First-principles data

| Crystal | Case | Functional | Remark | Result |
|---|---|---|---|---|
| amorphous HfO2 with 6.7 OH per nm² | reaction C2H3O2* + H2O → AcOH + OH* at a full inhibitor layer of acetic acid (bound by AcOH + OH* → C2H3O2* + H2O; 6.7 per nm²), 1.19 nm² cell, gas at 10 Pa | transition-state theory on ωB97M-V//r2SCAN+rVV10 | r2SCAN+rVV10 missed its lab check on layers' densities and losses; a lower path may exist; an unconfirmed saddle; one patch of a glass that a learned potential made; the top comes before the co-reactant splits; with estimated vibrations | Ea(from adsorbed state, 250 °C) in the Arrhenius rate law 1.20 eV; log10(k/s⁻¹) from the adsorbed state at 250 °C 3.1; base-10 logarithm of the reverse rate coefficient in s⁻¹ at 250 °C 11.2; base-10 logarithm of the reactive sticking coefficient, 250 °C -9.0 |
| methylated amorphous SiO2 (a model of SiOCH), with 2.8 Si-CH3 and 1.4 OH per nm² | reaction O-H* + Ni(dmap)2 → O-Ni(dmap)* + Hdmap (Ni(dmap)2 = bis(1-dimethylamino-2-propoxo)nickel), 1.45 nm² cell, gas at 10 Pa | transition-state theory on r2SCAN+rVV10 | this method missed its lab check on sticking probabilities; a lower path may exist; a spin crossing wasn't calculated; one patch of a glass that a learned potential made; the slab may have a lower form | Ea(from adsorbed state, 250 °C) in the Arrhenius rate law 0.35 eV; log10 of the pre-exponential factor for the reaction from the adsorbed state in s⁻¹ at 250 °C 14.0; log10(k/s⁻¹) from the adsorbed state at 250 °C 10.6; base-10 logarithm of the reverse rate coefficient in s⁻¹ at 250 °C 11.3; base-10 logarithm of the reactive sticking coefficient, 250 °C -0.5 |
| bare Cu(111) | reaction C8H18O3P* + H2O → OctPO3H2 + OH* at a full inhibitor layer of octylphosphonic acid (bound by OctPO3H2 → PC8H18O3* + ½ H2; 5.4 per nm²), 1.48 nm² cell, gas at 10 Pa | transition-state theory on optB88-vdW//r2SCAN+rVV10 | r2SCAN+rVV10 missed its lab check on layers' densities and losses; a higher saddle may lie on the way; an unconfirmed saddle; includes a rearrangement of the surface; other bonds change too; with estimated vibrations | Ea(from adsorbed state, 250 °C) in the Arrhenius rate law 0.52 eV; log10(k/s⁻¹) from the adsorbed state at 250 °C 7.5 |
| clean W(110) surface | reaction [C4H9S]* + MoO2Br2 → Br* + [C4H9S]MoO2Br* at a full inhibitor layer of butanethiol (bound by BuSH → C4H9S* + ½ H2; 6.1 per nm²), less one molecule per cell,, 1.48 nm² supercell, gas pressure 10 Pa | transition-state theory on optB88-vdW//r2SCAN+rVV10 | not checked against measurements; from a constrained structure, not a true saddle; the adsorbed precursor is ionized, so this holds only at about one per cell; the reference layer relaxed to a lower form; the top may be a constrained point on the way into the layer; with estimated vibrations | Ea(from adsorbed state, 400 °C) in the Arrhenius rate law 0.78 eV; log10(k/s⁻¹) from the adsorbed state at 400 °C 6.3 |